{"formula": "trigonal Lu2Bi2AsCl", "sg": "P3m1", "case": "on the lattice of Y2Bi2AsCl", "xc": "LDA+SOC", "calculated energy gap [eV]": 0.0}